DFT results

| Formula | Symmetry | Functional | Electronic permittivity by r2SCAN |
|---|---|---|---|
| aluminum hafnium oxide Al₂HfO₅ | Cmcm | r2SCAN | 3.34 |